Computed values

| formula | symmetry | case | method | remark | result |
|---|---|---|---|---|---|
| alpha-Al2O3 | R-3c | Ga on Al's site next to Si on Al's site, charge 0, spin 1/2, about C3 symmetry, nucleus: O with 4 Al at 1.82 to 2.02 Å, 4.17 Å from the atom with the most spin, mean of 3 alike | HSE06 | this charge is never the stable one | isotropic part of the ¹⁷O hyperfine tensor -8.96 MHz; anisotropic part b of the ¹⁷O hyperfine interaction (A∥ = a_iso + 2b) -0.68 MHz; local spin population from Voronoi analysis 0.005 electrons; spin-up minus spin-down s occupation in the atom's PAW sphere 0.001 electrons; p-orbital spin population in the atom's PAW sphere 0.003 electrons |
| monoclinic HfO2 | P2_1/c | Zr substitutional on Hf adjacent to a Lu substitutional on Hf, charge 0, spin 1/2, about C1 symmetry, nucleus: O with 2 Hf at 2.00 to 2.09 Å and 1 Lu at 2.14 Å, 2.86 Å from the atom with the most spin | HSE06 | - | isotropic part of the ¹⁷O hyperfine tensor -4.42 MHz; anisotropic part b of the ¹⁷O hyperfine interaction (A∥ = a_iso + 2b) -4.29 MHz; ¹⁷O NQCC 1.03 MHz; EFG asymmetry parameter η 0.20; local spin population from Voronoi analysis 0.023 electrons; spin-up minus spin-down s occupation in the atom's PAW sphere 0.001 electrons |
| monoclinic ZrO2 | P2_1/c | Sn substitutional on Zr, charge -1, spin 1/2, about C1 symmetry, nucleus: O with 3 Zr at 2.12 to 2.21 Å, 2.53 Å from the atom with the most spin | HSE06 | this charge is never the stable one | isotropic part of the ¹⁷O hyperfine tensor -31.8 MHz; anisotropic part b of the ¹⁷O hyperfine interaction (A∥ = a_iso + 2b) -5.34 MHz; ¹⁷O NQCC 0.95 MHz; EFG asymmetry parameter η 0.79; local spin population from Voronoi analysis 0.045 electrons; spin-up minus spin-down s occupation in the atom's PAW sphere 0.004 electrons |